Computed values

Q: What does r2SCAN give for an isolated [111] nanowire with a diameter of 0.81 nm, made of Ir [Fm-3m] (24 atoms/cell, 300 K, I ∥ wire axis, site-projected within atomic spheres) (remark: magnetic here, unlike the bulk, perhaps spuriously; functionals differ widely on its moments; another spin state competes; the k-mesh may miscount a channel)?
A: The G_undercoordinated/G_total (ballistic) is 93.0 %.

Q: What does r2SCAN give for a free-standing 1.1 nm thick (111) film of TiN [Fm-3m] (9 atomic layers, both faces Ti-terminated, 300 K, current along [10-1], by projection on atomic spheres) (remark: magnetic here, unlike the bulk, perhaps spuriously)?
A: The G_layer/G_total (ballistic, layer 1 from the top, Ti) is 25.1 %, the G_layer/G_total (ballistic, layer 2 from the top, N) is 1.2 %, the G_layer/G_total (ballistic, layer 3 from the top, Ti) is 13.0 %, the G_layer/G_total (ballistic, layer 4 from the top, N) is 1.8 % and the G_layer/G_total (ballistic, layer 5 from the top, Ti) is 17.7 %.

Task: estimate the r2SCAN result for a free-standing 1.28 nm diameter [001] nanowire of MoSi2 [I4/mmm] (75 atoms per repeat, as Mo25Si50, 300 K, current along the wire, by projection on atomic spheres) (remark: magnetic here, unlike the bulk, perhaps spuriously; functionals differ widely on its moments; its moments gain little, and may vanish with more k-points; the k-mesh may miscount a channel).
Answer: G_undercoordinated/G_total (ballistic) 90.0 %

Task: estimate the r2SCAN result for a freestanding 3.07 nm (111) film of cobalt silicide (CoSi2) [Fm-3m] (30 atomic layers thick, terminated on each side by Si 0.77 Å above the next Co plane before relaxation, ordered top-side N adsorption at 8.2×10¹⁴ atoms/cm², [10-1] transport at 300 K, resolved by projection onto atom-centered spheres) (remark: the adsorbed layer is unstable against desorbing as molecules).
Answer: G_layer/G_total (ballistic, layer 24 from the top, Si) 1.1 %, G_layer/G_total (ballistic, layer 25 from the top, Si) 1.1 %, G_layer/G_total (ballistic, layer 26 from the top, Co) 7.9 %, G_layer/G_total (ballistic, layer 27 from the top, Si) 1.1 %, G_layer/G_total (ballistic, layer 28 from the top, Si) 1.3 % and G_layer/G_total (ballistic, layer 29 from the top, Co) 10.1 %

Task: estimate the r2SCAN result for an isolated [111] nanowire with a diameter of 1.56 nm, made of RuAl intermetallic [Pm-3m] (74 atoms per unit cell, composition Al37Ru37, T = 300 K, transport along the wire axis, projected onto atomic spheres) (remark: magnetic here, unlike the bulk, perhaps spuriously; functionals differ widely on its moments; the k-mesh may miscount a channel).
Answer: G_undercoordinated/G_total (ballistic) 51.0 %

Q: What does r2SCAN give for a freestanding 3.14 nm (100) film of IrAl intermetallic [Pm-3m] (21 atomic layers, Al-terminated on both sides, T = 300 K, transport along [010], projected onto atomic spheres) (remark: magnetic here, unlike the bulk, perhaps spuriously)?
A: The G_layer/G_total (ballistic, layer 1 from the top, Al) is 3.0 %, the G_layer/G_total (ballistic, layer 2 from the top, Ir) is 10.3 %, the G_layer/G_total (ballistic, layer 3 from the top, Al) is 0.4 %, the G_layer/G_total (ballistic, layer 4 from the top, Ir) is 8.4 %, the G_layer/G_total (ballistic, layer 5 from the top, Al) is 0.4 % and the G_layer/G_total (ballistic, layer 6 from the top, Ir) is 9.0 %.

Task: estimate the r2SCAN result for a freestanding 4.95 nm (111) film of Cu [Fm-3m] (24 monolayers, 300 K, transport along [10-1], projected onto atomic spheres).
Answer: layer-resolved ballistic conductance fraction (layer 7 from the top) 4.2 %, layer-resolved ballistic conductance fraction (layer 8 from the top) 4.2 %, layer-resolved ballistic conductance fraction (layer 9 from the top) 4.2 %, layer-resolved ballistic conductance fraction (layer 10 from the top) 4.2 %, layer-resolved ballistic conductance fraction (layer 11 from the top) 4.2 % and layer-resolved ballistic conductance fraction (layer 12 from the top) 4.2 %

Q: What does r2SCAN give for a freestanding 1.46 nm (100) film of PtAl intermetallic [P2_13] (projected on atom-centered spheres, at 300 K, transport along the better-conducting in-plane <100> axis, 12 atomic layers thick, two Al/Pt surfaces each cut 0.92 Å above the adjacent Al/Pt layer)?
A: The fraction of the ballistic conductance carried by layer 1 from the top (Al/Pt) is 11.0 %, the fraction of the ballistic conductance carried by layer 2 from the top (Al/Pt) is 10.6 %, the fraction of the ballistic conductance carried by layer 3 from the top (Al/Pt) is 5.8 %, the fraction of the ballistic conductance carried by layer 4 from the top (Al/Pt) is 7.2 %, the fraction of the ballistic conductance carried by layer 5 from the top (Al/Pt) is 5.5 % and the fraction of the ballistic conductance carried by layer 6 from the top (Al/Pt) is 6.3 %.

Task: estimate the r2SCAN result for a freestanding 0.61 nm (110) film of NiAl intermetallic [Pm-3m] (3 layers of atoms, upper face decorated with ordered nitrogen adatoms (8.6 nm⁻²), J ∥ [001], T = 300 K, decomposed by projected weight in spheres around the atoms) (remark: the adsorbed layer is unstable against desorbing as molecules).
Answer: ballistic conductance projected onto the N adsorbate, normalized to the total 10.7 %, fraction of the ballistic conductance carried by layer 1 from the top (Al/Ni) 30.6 %, fraction of the ballistic conductance carried by layer 2 from the top (Al/Ni) 32.0 % and fraction of the ballistic conductance carried by layer 3 from the top (Al/Ni) 26.7 %

Q: What does r2SCAN give for a freestanding 0.4 nm (110) film of Rh [Fm-3m] (3 monolayers, 300 K, transport along [1-10], projected onto atomic spheres) (remark: magnetic here, unlike the bulk, perhaps spuriously; functionals differ widely on its moments)?
A: The layer-resolved ballistic conductance fraction (layer 1 from the top) is 31.3 % and the layer-resolved ballistic conductance fraction (layer 2 from the top) is 37.4 %.

Task: estimate the r2SCAN result for an isolated [111] nanowire with a diameter of 0.75 nm, made of Nb [Im-3m] (7 atoms/cell, 300 K, I ∥ wire axis, site-projected within atomic spheres) (remark: magnetic here, unlike the bulk, perhaps spuriously).
Answer: G_undercoordinated/G_total (ballistic) 96.0 %

Task: estimate the r2SCAN result for an isolated [110] nanowire with a diameter of 1.24 nm, made of tantalum phosphide (TaP) [I4_1md] (36 atoms per unit cell, composition Ta18P18, T = 300 K, transport along the wire axis, projected onto atomic spheres) (remark: partly reconstructed from the ideal cut; the k-mesh may miscount a channel).
Answer: G_undercoordinated/G_total (ballistic) 70.0 %

Q: What does r2SCAN give for a freestanding 1.11 nm (100) film of W [Im-3m] (7 monolayers, 300 K, transport along [001], projected onto atomic spheres) (remark: the relaxation wasn't fully converged; magnetic here, unlike the bulk, perhaps spuriously; functionals differ widely on its moments)?
A: The layer-resolved ballistic conductance fraction (layer 1 from the top) is 29.9 %, the layer-resolved ballistic conductance fraction (layer 2 from the top) is 7.0 %, the layer-resolved ballistic conductance fraction (layer 3 from the top) is 10.7 % and the layer-resolved ballistic conductance fraction (layer 4 from the top) is 4.8 %.

Task: estimate the r2SCAN result for a freestanding 0.77 nm (100) film of nickel silicide (NiSi) [Pnma] (12 atomic layers thick, terminated on each side by Si 0.87 Å above the next Ni plane before relaxation, ordered top-side Cl adsorption at 5.4×10¹⁴ atoms/cm², [010] transport at 300 K, resolved by projection onto atom-centered spheres).
Answer: G_layer/G_total (ballistic, layer 6 from the top, Ni) 13.0 %, G_layer/G_total (ballistic, layer 7 from the top, Ni) 9.6 %, G_layer/G_total (ballistic, layer 8 from the top, Si) 2.6 %, G_layer/G_total (ballistic, layer 9 from the top, Si) 3.2 %, G_layer/G_total (ballistic, layer 10 from the top, Ni) 14.4 % and G_layer/G_total (ballistic, layer 11 from the top, Ni) 17.2 %

Task: estimate the r2SCAN result for a freestanding 0.79 nm (101) film of Al3Ti intermetallic [I4/mmm] (D022 structure, 9 atomic layers, both faces Al-terminated and cut 0.87 Å above the next Al layer, 300 K, current along [010], by projection on atomic spheres).
Answer: G_layer/G_total (ballistic, layer 1 from the top, Al) 3.8 %, G_layer/G_total (ballistic, layer 2 from the top, Al) 1.7 %, G_layer/G_total (ballistic, layer 3 from the top, Ti) 41.7 %, G_layer/G_total (ballistic, layer 4 from the top, Al) 1.9 % and G_layer/G_total (ballistic, layer 5 from the top, Al) 1.8 %

Task: estimate the r2SCAN result for a freestanding 4.03 nm (111) film of Ag [Fm-3m] (17 monolayers, 300 K, transport along [10-1], projected onto atomic spheres).
Answer: layer-resolved ballistic conductance fraction (layer 1 from the top) 5.8 %, layer-resolved ballistic conductance fraction (layer 2 from the top) 5.8 %, layer-resolved ballistic conductance fraction (layer 3 from the top) 5.9 %, layer-resolved ballistic conductance fraction (layer 4 from the top) 5.9 %, layer-resolved ballistic conductance fraction (layer 5 from the top) 5.9 % and layer-resolved ballistic conductance fraction (layer 6 from the top) 5.9 %

Q: What does PBEsol give for a freestanding 1.2 nm (110) film of CoAl intermetallic [Pm-3m] (6 layers of atoms, upper face decorated with ordered hydrogen adatoms (8.9 nm⁻²), J ∥ [001], T = 300 K, decomposed by projected weight in spheres around the atoms)?
A: The ballistic conductance projected onto the H adsorbate, normalized to the total is 0.2 %, the fraction of the ballistic conductance carried by layer 1 from the top (Al/Co) is 21.5 %, the fraction of the ballistic conductance carried by layer 2 from the top (Al/Co) is 9.0 %, the fraction of the ballistic conductance carried by layer 3 from the top (Al/Co) is 9.2 %, the fraction of the ballistic conductance carried by layer 4 from the top (Al/Co) is 11.2 % and the fraction of the ballistic conductance carried by layer 5 from the top (Al/Co) is 15.3 %.

Q: What does r2SCAN give for a freestanding 1.18 nm (111) film of Al3Sc intermetallic [Pm-3m] (5 layers of atoms, upper face decorated with ordered oxygen adatoms (3.5 nm⁻²), J ∥ [10-1], T = 300 K, decomposed by projected weight in spheres around the atoms)?
A: The ballistic conductance projected onto the O adsorbate, normalized to the total is 2.1 %, the fraction of the ballistic conductance carried by layer 1 from the top (Al/Sc) is 17.8 %, the fraction of the ballistic conductance carried by layer 2 from the top (Al/Sc) is 18.0 %, the fraction of the ballistic conductance carried by layer 3 from the top (Al/Sc) is 17.1 %, the fraction of the ballistic conductance carried by layer 4 from the top (Al/Sc) is 22.9 % and the fraction of the ballistic conductance carried by layer 5 from the top (Al/Sc) is 22.1 %.

Q: What does r2SCAN give for a freestanding 1.1 nm (100) film of Mo [Im-3m] (7 layers of atoms, upper face decorated with ordered nitrogen adatoms (10.1 nm⁻²), J ∥ [001], T = 300 K, decomposed by projected weight in spheres around the atoms) (remark: magnetic here, unlike the bulk, perhaps spuriously; another spin state competes)?
A: The layer-resolved ballistic conductance fraction (layer 6 from the top) is 6.6 % and the layer-resolved ballistic conductance fraction (layer 7 from the top) is 28.7 %.

Q: What does r2SCAN give for a freestanding 1.24 nm (111) film of nickel silicide (NiSi2) [Fm-3m] (12 atomic layers thick, terminated on each side by Si 0.78 Å above the next Ni plane before relaxation, ordered top-side F adsorption at 8×10¹⁴ atoms/cm², [10-1] transport at 300 K, resolved by projection onto atom-centered spheres)?
A: The G_layer/G_total (ballistic, layer 6 from the top, Si) is 2.9 %, the G_layer/G_total (ballistic, layer 7 from the top, Si) is 4.8 %, the G_layer/G_total (ballistic, layer 8 from the top, Ni) is 13.0 %, the G_layer/G_total (ballistic, layer 9 from the top, Si) is 3.8 %, the G_layer/G_total (ballistic, layer 10 from the top, Si) is 3.6 % and the G_layer/G_total (ballistic, layer 11 from the top, Ni) is 20.4 %.

Task: estimate the r2SCAN result for a freestanding 1.05 nm (110) film of RhAl intermetallic [Pm-3m] (5 monolayers, 300 K, transport along [001], projected onto atomic spheres).
Answer: fraction of the ballistic conductance carried by layer 1 from the top (Al/Rh) 27.8 %, fraction of the ballistic conductance carried by layer 2 from the top (Al/Rh) 15.4 % and fraction of the ballistic conductance carried by layer 3 from the top (Al/Rh) 13.5 %

Task: estimate the r2SCAN result for a freestanding 1.75 nm (110) film of Au [Fm-3m] (12 monolayers, 300 K, transport along [1-10], projected onto atomic spheres).
Answer: layer-resolved ballistic conductance fraction (layer 1 from the top) 8.2 %, layer-resolved ballistic conductance fraction (layer 2 from the top) 8.5 %, layer-resolved ballistic conductance fraction (layer 3 from the top) 8.3 %, layer-resolved ballistic conductance fraction (layer 4 from the top) 8.2 %, layer-resolved ballistic conductance fraction (layer 5 from the top) 8.5 % and layer-resolved ballistic conductance fraction (layer 6 from the top) 8.3 %

Task: estimate the r2SCAN result for a free-standing 0.69 nm thick (111) film of Al [Fm-3m] (3 atomic layers, with 7.3 H atoms/nm² adsorbed in an ordered layer on the top face, 300 K, current along [10-1], by projection on atomic spheres) (remark: the adsorbed layer is unstable against desorbing as molecules).
Answer: ballistic conductance projected onto the H adsorbate, normalized to the total 3.7 %, layer-resolved ballistic conductance fraction (layer 1 from the top) 31.9 %, layer-resolved ballistic conductance fraction (layer 2 from the top) 34.1 % and layer-resolved ballistic conductance fraction (layer 3 from the top) 30.3 %

Q: What does r2SCAN give for a freestanding 0.65 nm (110) film of zirconium nitride (ZrN) [Fm-3m] (4 monolayers, 300 K, transport along [1-10], projected onto atomic spheres) (remark: magnetic here, unlike the bulk, perhaps spuriously; functionals differ widely on its moments)?
A: The fraction of the ballistic conductance carried by layer 1 from the top (Zr/N) is 30.8 % and the fraction of the ballistic conductance carried by layer 2 from the top (Zr/N) is 19.2 %.